Relaxed structures from a DFT study of O on C's site at the perfect screw dislocation in SiC (F-43m)

They can include metastable forms and reference structures, such as a clean host or a free molecule. Learned potentials proposed many of the starting structures, and made any amorphous part.

The defect in the dipole's cell (C287OSi288, charge +2), relaxed in r2SCAN:
576
Lattice="16.3671 -15.1168 1.5399 15.8743 15.1168 -1.5401 0 0 12.3218" pbc="T T T"
Si 23.155 7.87 -0.755
C 10.638 7.195 -0.571
C 21.363 7.27 -0.6
Si 10.64 5.306 -0.521
Si 12.421 7.831 -0.464
Si 19.551 10.425 -0.463
C 14.233 4.709 -0.384
C 19.58 4.762 -0.449
Si 16.005 5.36 -0.381
C 15.999 7.245 -0.412
Si 17.777 7.894 -0.444
C 12.417 9.719 -0.434
C 17.77 9.78 -0.4
Si 14.194 10.366 -0.364
Si 14.257 2.823 -0.275
C 14.171 12.253 -0.251
Si 15.938 12.911 -0.222
C 10.922 -0.393 0.047
Si 26.039 0.27 0.036
Si 31.336 0.307 0.016
C 15.874 14.797 -0.029
Si 4.422 0.367 0.068
C 19.778 -2.798 0.318
Si 10.877 -2.281 0.295
C 4.372 2.248 0.298
Si 27.703 2.798 0.328
Si 21.549 -2.155 0.391
C 25.919 2.142 0.423
C 9.129 -2.992 0.522
Si 6.146 2.866 0.504
Si 9.096 -4.819 0.598
C 6.142 4.753 0.584
C 23.405 -5.347 0.676
Si 24.068 5.344 0.683
C 24.067 7.225 0.73
C 7.286 -5.367 0.837
Si 7.936 5.334 0.817
C 7.943 7.224 0.774
Si 25.202 -4.775 0.935
C 22.263 4.772 0.904
Si 9.741 7.811 0.936
C 25.202 -2.89 1.03
Si 22.229 2.924 0.967
Si 20.462 7.908 0.978
C 20.461 9.795 1.03
Si 5.423 -2.137 1.143
C 8.27 -0.464 1.121
C 9.803 2.144 1.074
C 11.55 4.685 1.065
Si 13.328 5.327 1.131
Si 18.677 5.389 1.102
C 13.32 7.214 1.094
C 18.678 7.271 1.078
Si 15.098 7.862 1.129
Si 11.525 10.331 1.101
C 3.65 -2.801 1.2
Si 26.974 -2.264 1.24
C 20.481 2.263 1.205
Si 11.572 2.795 1.176
C 16.906 4.738 1.168
C 15.089 9.748 1.168
Si 16.865 10.398 1.167
C 15.161 2.195 1.302
Si 16.919 2.854 1.274
C 16.837 12.284 1.283
C 26.921 -0.377 1.526
C 18.764 -0.287 1.54
Si 1.752 0.339 1.548
Si 9.946 0.265 1.461
Si 15.22 0.309 1.507
Si 20.48 0.391 1.454
C 13.472 -0.351 1.555
C 5.317 -0.258 1.577
Si 28.69 0.281 1.574
C 15.406 -12.923 1.747
Si 13.517 -2.236 1.747
Si 17.177 -12.267 1.771
C 17.086 -2.83 1.77
Si 18.847 -2.176 1.788
C 28.61 2.165 1.812
Si 3.475 2.874 1.841
C 17.154 -10.38 1.877
Si 13.582 -9.788 1.914
Si 18.931 -9.735 1.941
Si 15.348 -7.256 1.919
C 15.338 -5.369 1.882
Si 17.111 -4.72 1.883
C 11.756 -2.89 1.851
C 11.798 -10.435 1.978
C 13.569 -7.904 1.952
C 18.926 -7.846 1.968
C 20.708 -5.316 2.021
Si 11.765 -4.773 1.956
Si 8.181 -2.251 2.008
Si 9.987 -7.287 2.116
Si 20.708 -7.212 2.066
C 9.987 -5.411 2.118
C 22.51 -2.788 2.06
Si 6.997 0.443 2.106
C 7.052 2.307 2.097
Si 25.012 2.799 2.073
Si 22.499 -4.706 2.151
C 24.978 4.682 2.153
Si 23.157 7.878 2.325
Si 6.378 -4.696 2.44
C 23.186 2.241 2.411
C 8.857 4.695 2.43
C 26.116 -5.433 2.482
C 6.386 -2.797 2.537
Si 8.858 2.801 2.495
Si 21.355 5.397 2.482
C 10.64 7.195 2.519
C 21.364 7.272 2.482
Si 24.314 -2.282 2.576
C 19.578 4.765 2.634
Si 10.645 5.308 2.564
Si 12.422 7.83 2.62
Si 17.775 7.892 2.637
Si 19.549 10.419 2.617
Si 19.572 2.89 2.742
C 14.229 4.704 2.697
Si 16.002 5.357 2.7
C 15.997 7.242 2.669
C 12.417 9.717 2.653
C 17.768 9.776 2.681
Si 14.193 10.366 2.72
C 27.888 -2.898 2.754
Si 2.729 -2.176 2.806
Si 23.06 0.471 2.798
C 12.478 2.161 2.781
C 17.82 2.228 2.835
Si 14.249 2.816 2.807
C 14.171 12.254 2.835
Si 29.652 -2.239 2.852
Si 15.937 12.912 2.864
C 21.423 -0.265 3.048
Si 12.531 0.279 3.044
Si 17.857 0.344 3.037
C 10.731 -0.377 3.133
C 29.614 -0.352 3.054
C 2.628 -0.293 3.057
C 16.122 -0.321 3.075
Si 31.361 0.309 3.089
Si 4.365 0.359 3.141
C 15.874 14.798 3.064
Si 26.102 0.269 3.153
C 18.074 -12.891 3.289
Si 14.511 -12.296 3.323
C 14.419 -2.866 3.303
Si 16.177 -2.207 3.273
C 14.48 -10.41 3.43
Si 16.259 -9.76 3.427
Si 14.439 -4.751 3.414
C 19.77 -2.801 3.396
Si 10.834 -2.252 3.375
C 4.371 2.25 3.379
Si 27.711 2.801 3.413
C 19.827 -10.358 3.488
C 16.247 -7.873 3.46
Si 12.672 -7.284 3.51
Si 18.025 -7.229 3.491
C 12.666 -5.402 3.482
C 18.016 -5.338 3.45
Si 19.793 -4.7 3.514
Si 21.539 -2.168 3.468
C 24.419 -0.477 3.495
C 25.929 2.143 3.511
Si 10.899 -9.806 3.563
Si 21.607 -9.73 3.629
C 10.889 -7.928 3.612
C 21.607 -7.846 3.639
C 9.046 -2.822 3.598
Si 6.136 2.921 3.595
Si 9.066 -4.744 3.675
C 6.138 4.783 3.672
Si 23.4 -7.256 3.799
C 23.408 -5.367 3.752
Si 24.066 5.34 3.76
C 24.063 7.222 3.807
C 7.281 -5.35 3.917
Si 7.94 5.34 3.9
C 7.944 7.231 3.857
Si 25.222 -4.836 3.99
C 22.268 4.742 3.975
Si 9.74 7.817 4.028
C 25.254 -3.001 4.067
Si 22.231 2.876 4.075
Si 20.457 7.905 4.059
C 20.454 9.787 4.112
Si 5.423 -2.159 4.221
C 9.784 2.116 4.178
C 11.544 4.674 4.15
C 16.905 4.737 4.249
Si 13.325 5.321 4.214
Si 18.675 5.389 4.184
C 13.32 7.21 4.177
C 18.676 7.269 4.16
Si 15.098 7.86 4.211
C 15.09 9.747 4.25
Si 11.524 10.33 4.189
Si 16.867 10.399 4.249
C 3.649 -2.811 4.279
Si 27.009 -2.291 4.303
C 20.475 2.244 4.28
Si 11.563 2.78 4.266
C 15.16 2.194 4.382
Si 16.918 2.854 4.356
C 16.84 12.286 4.365
Si 20.485 0.368 4.538
C 13.471 -0.354 4.605
C 27.051 -0.397 4.568
C 5.258 -0.292 4.634
C 18.754 -0.29 4.609
Si 1.755 0.34 4.643
Si 15.215 0.307 4.572
Si 28.752 0.278 4.638
Si 6.978 0.416 4.623
Si 9.9 0.24 4.72
C 15.414 -12.922 4.827
Si 13.513 -2.24 4.816
Si 17.182 -12.267 4.851
C 11.751 -2.896 4.909
C 17.082 -2.833 4.852
Si 18.84 -2.177 4.867
C 28.623 2.161 4.889
Si 3.476 2.875 4.925
C 17.156 -10.38 4.958
Si 13.584 -9.787 4.996
Si 18.932 -9.737 5.021
C 13.569 -7.903 5.035
C 18.924 -7.85 5.048
Si 15.348 -7.256 5
C 15.337 -5.369 4.965
Si 11.763 -4.778 5.024
Si 17.11 -4.722 4.965
C 11.801 -10.433 5.062
Si 20.705 -7.222 5.144
C 20.699 -5.331 5.097
C 22.487 -2.833 5.114
Si 9.985 -7.289 5.179
C 9.983 -5.412 5.167
Si 22.486 -4.728 5.221
C 24.392 -0.494 5.166
C 7.042 2.24 5.156
Si 24.97 2.803 5.16
C 24.971 4.689 5.233
Si 8.175 -2.302 5.266
Si 23.155 7.87 5.405
Si 6.368 -4.711 5.529
Si 24.295 -2.329 5.474
C 23.158 2.235 5.544
C 8.848 4.692 5.51
C 26.111 -5.419 5.579
C 6.368 -2.824 5.639
C 8.263 -0.472 5.607
Si 8.838 2.796 5.574
Si 10.64 5.306 5.647
Si 21.356 5.391 5.56
C 10.638 7.195 5.602
C 21.363 7.265 5.557
C 19.579 4.759 5.713
Si 12.422 7.829 5.703
Si 17.777 7.894 5.718
C 12.417 9.716 5.736
Si 19.551 10.425 5.697
C 27.88 -2.9 5.848
Si 19.577 2.882 5.821
C 14.234 4.708 5.779
Si 16.005 5.36 5.781
C 15.999 7.245 5.75
C 17.77 9.78 5.762
Si 14.194 10.364 5.802
Si 2.734 -2.17 5.888
Si 29.646 -2.243 5.94
C 12.497 2.164 5.863
C 17.822 2.225 5.918
Si 14.257 2.822 5.888
C 14.169 12.251 5.918
Si 15.936 12.91 5.944
Si 26.036 0.241 6.04
C 2.659 -0.286 6.146
C 21.351 -0.3 6.092
Si 12.615 0.279 6.124
Si 17.855 0.341 6.115
Si 23.065 0.418 6.072
C 15.872 14.795 6.144
C 10.922 -0.393 6.21
C 29.598 -0.356 6.155
C 16.11 -0.321 6.159
Si 31.35 0.307 6.184
Si 4.423 0.368 6.231
C 18.075 -12.89 6.373
Si 14.517 -12.294 6.403
C 14.41 -2.862 6.384
Si 16.172 -2.207 6.354
C 14.484 -10.41 6.51
Si 16.26 -9.76 6.507
C 16.248 -7.874 6.54
C 18.016 -5.341 6.531
Si 14.434 -4.749 6.495
C 19.766 -2.814 6.474
Si 10.877 -2.281 6.457
Si 21.525 -2.163 6.512
C 4.373 2.25 6.46
Si 27.695 2.784 6.478
C 19.828 -10.355 6.571
Si 10.892 -9.801 6.642
Si 12.668 -7.28 6.591
Si 18.025 -7.23 6.571
C 12.659 -5.395 6.563
Si 19.792 -4.704 6.592
C 25.901 2.112 6.564
Si 21.607 -9.722 6.72
C 10.882 -7.915 6.692
C 21.608 -7.837 6.724
C 9.128 -2.993 6.683
Si 6.147 2.868 6.666
C 6.143 4.758 6.746
C 23.403 -5.347 6.831
Si 9.096 -4.819 6.759
Si 24.067 5.35 6.842
Si 23.402 -7.247 6.881
C 7.942 7.236 6.937
C 24.066 7.229 6.892
C 7.285 -5.367 6.997
Si 7.937 5.34 6.979
Si 25.196 -4.773 7.063
C 25.186 -2.851 7.12
Si 22.255 2.921 7.125
C 22.265 4.773 7.065
Si 9.734 7.835 7.099
Si 20.462 7.907 7.138
C 9.803 2.145 7.236
C 11.551 4.685 7.229
C 18.679 7.271 7.239
C 20.462 9.795 7.189
Si 5.423 -2.137 7.304
C 8.27 -0.463 7.282
Si 11.573 2.796 7.339
C 16.907 4.738 7.329
Si 13.329 5.327 7.294
Si 18.678 5.389 7.263
C 13.321 7.214 7.258
Si 15.099 7.861 7.292
C 15.09 9.747 7.331
Si 11.518 10.344 7.263
Si 16.866 10.398 7.33
C 3.651 -2.801 7.362
Si 26.975 -2.267 7.375
C 20.496 2.25 7.361
Si 16.92 2.854 7.438
C 16.836 12.283 7.447
C 15.161 2.194 7.465
C 26.862 -0.384 7.628
Si 9.947 0.266 7.623
Si 20.476 0.365 7.594
C 13.472 -0.351 7.719
C 5.318 -0.257 7.739
C 18.757 -0.294 7.703
Si 1.75 0.339 7.715
Si 15.219 0.309 7.673
Si 28.671 0.277 7.708
C 15.411 -12.923 7.91
Si 17.18 -12.265 7.933
C 17.087 -2.833 7.932
Si 13.517 -2.236 7.909
Si 18.848 -2.181 7.949
C 17.156 -10.378 8.039
C 15.338 -5.37 8.044
Si 17.111 -4.722 8.044
C 11.756 -2.89 8.013
C 28.598 2.156 7.966
Si 3.476 2.876 8.003
C 11.793 -10.445 8.136
Si 13.58 -9.793 8.073
Si 18.933 -9.733 8.102
C 13.567 -7.907 8.113
C 18.928 -7.843 8.129
Si 15.348 -7.258 8.079
Si 11.765 -4.773 8.117
Si 20.711 -7.209 8.227
C 20.711 -5.309 8.179
C 22.52 -2.769 8.21
Si 8.182 -2.25 8.169
Si 24.987 2.814 8.224
Si 9.987 -7.285 8.277
C 9.987 -5.409 8.28
Si 22.501 -4.705 8.309
Si 6.998 0.444 8.268
C 7.053 2.309 8.258
C 24.981 4.691 8.31
Si 23.087 0.451 8.459
Si 23.158 7.881 8.486
C 26.096 -5.384 8.643
Si 6.379 -4.696 8.601
Si 24.308 -2.318 8.637
C 23.195 2.279 8.627
C 8.857 4.7 8.591
Si 21.358 5.401 8.644
C 21.364 7.276 8.642
C 6.387 -2.796 8.698
Si 8.858 2.805 8.656
Si 10.643 5.317 8.724
C 10.636 7.211 8.676
C 19.582 4.763 8.792
C 15.999 7.242 8.83
Si 12.421 7.837 8.78
Si 17.776 7.891 8.798
C 12.412 9.726 8.812
C 17.77 9.775 8.841
Si 19.55 10.419 8.777
C 27.863 -2.884 8.916
C 12.479 2.16 8.942
Si 19.584 2.886 8.896
C 14.23 4.704 8.859
Si 16.004 5.357 8.861
Si 14.191 10.369 8.88
Si 2.729 -2.176 8.968
Si 29.636 -2.239 9.015
O 24.448 -0.501 9
C 17.828 2.228 8.996
Si 14.25 2.816 8.969
C 14.162 12.257 8.994
Si 15.931 12.911 9.024
C 29.567 -0.352 9.216
C 2.628 -0.294 9.22
C 16.129 -0.32 9.24
C 21.504 -0.255 9.19
Si 12.532 0.279 9.207
Si 17.866 0.344 9.201
C 15.862 14.797 9.222
C 10.731 -0.376 9.295
Si 26.075 0.261 9.254
Si 31.337 0.307 9.253
Si 4.365 0.359 9.303
Si 16.182 -2.207 9.435
C 18.075 -12.891 9.453
Si 14.506 -12.3 9.481
C 14.423 -2.866 9.465
Si 10.835 -2.252 9.537
C 4.371 2.251 9.541
C 14.477 -10.414 9.59
Si 16.257 -9.761 9.587
C 16.247 -7.873 9.621
C 12.668 -5.402 9.643
C 18.021 -5.334 9.611
Si 14.44 -4.751 9.575
C 19.787 -2.794 9.554
Si 21.557 -2.144 9.627
Si 27.697 2.783 9.566
C 19.829 -10.355 9.65
Si 10.898 -9.806 9.72
Si 12.672 -7.285 9.671
Si 18.027 -7.227 9.652
Si 19.8 -4.693 9.677
C 25.887 2.104 9.653
Si 21.609 -9.725 9.791
C 10.891 -7.929 9.772
C 21.61 -7.837 9.801
Si 9.067 -4.742 9.837
C 9.047 -2.821 9.759
Si 6.136 2.923 9.756
C 6.139 4.786 9.832
C 23.403 -5.342 9.915
Si 24.064 5.345 9.921
Si 23.401 -7.242 9.962
C 7.943 7.239 10.017
C 24.066 7.226 9.968
C 7.282 -5.348 10.079
C 22.266 4.76 10.14
Si 7.941 5.346 10.06
Si 25.198 -4.767 10.156
C 25.192 -2.865 10.225
Si 22.256 2.895 10.197
Si 9.734 7.838 10.181
Si 20.458 7.906 10.221
C 9.784 2.118 10.337
C 11.545 4.676 10.307
Si 18.677 5.388 10.342
C 13.32 7.213 10.334
C 18.677 7.269 10.32
C 20.455 9.788 10.273
Si 11.517 10.346 10.347
C 3.65 -2.812 10.439
Si 5.424 -2.159 10.382
C 20.494 2.259 10.436
Si 11.562 2.781 10.425
C 16.907 4.737 10.409
Si 13.325 5.323 10.373
Si 15.099 7.861 10.37
C 15.09 9.748 10.408
Si 16.867 10.399 10.408
Si 26.98 -2.263 10.469
C 15.162 2.194 10.542
Si 16.921 2.854 10.514
C 16.84 12.286 10.522
C 26.926 -0.382 10.737
Si 15.219 0.308 10.734
Si 20.528 0.392 10.663
C 13.473 -0.354 10.766
C 5.259 -0.293 10.795
C 18.79 -0.284 10.767
Si 1.749 0.339 10.803
Si 28.69 0.279 10.801
Si 6.979 0.417 10.783
Si 9.899 0.241 10.88
C 15.404 -12.924 10.987
Si 17.177 -12.268 11.012
C 17.094 -2.828 11.013
Si 13.515 -2.239 10.977
Si 18.858 -2.171 11.029
C 28.604 2.16 11.05
C 17.154 -10.381 11.119
C 15.34 -5.369 11.126
Si 17.115 -4.719 11.126
C 11.752 -2.896 11.069
Si 3.474 2.874 11.086
C 11.788 -10.448 11.22
Si 13.578 -9.794 11.156
Si 18.931 -9.736 11.182
C 13.567 -7.908 11.196
C 18.926 -7.847 11.209
Si 15.348 -7.257 11.161
Si 11.764 -4.777 11.185
Si 9.986 -7.287 11.339
Si 20.708 -7.214 11.308
C 9.984 -5.411 11.328
C 20.706 -5.32 11.261
C 22.496 -2.798 11.295
C 7.042 2.24 11.316
Si 24.979 2.799 11.327
Si 22.49 -4.704 11.394
Si 8.175 -2.301 11.426
C 24.974 4.685 11.391
C 26.097 -5.383 11.732
Si 6.369 -4.71 11.69
C 23.157 2.281 11.7
Si 8.838 2.796 11.733
C 8.848 4.691 11.668
Si 21.357 5.397 11.718
C 6.368 -2.824 11.8
Si 24.283 -2.268 11.764
C 8.263 -0.472 11.768
C 27.864 -2.884 12.005
Si 2.735 -2.171 12.046
C 12.497 2.164 12.022
Si 19.579 2.887 11.975
Si 29.635 -2.237 12.099
C 24.398 -0.48 12.141
Si 23.01 0.506 12.06
C 17.825 2.227 12.075
C 29.571 -0.352 12.307
C 2.659 -0.287 12.302
C 16.12 -0.318 12.316
C 21.385 -0.261 12.295
Si 12.615 0.279 12.283
Si 17.87 0.344 12.272
C 18.071 -12.892 12.533
C 14.414 -2.86 12.544
Si 16.177 -2.205 12.513
Si 14.507 -12.297 12.563
C 14.479 -10.413 12.671
C 19.827 -10.356 12.731
Si 16.258 -9.761 12.667
C 16.248 -7.874 12.701
Si 18.026 -7.228 12.732
C 12.66 -5.395 12.723
C 18.02 -5.337 12.692
Si 14.436 -4.748 12.655
Si 10.893 -9.802 12.804
Si 12.669 -7.28 12.752
Si 19.797 -4.696 12.757
Si 21.606 -9.722 12.881
C 10.883 -7.916 12.852
C 21.608 -7.837 12.885
Si 23.401 -7.244 13.045
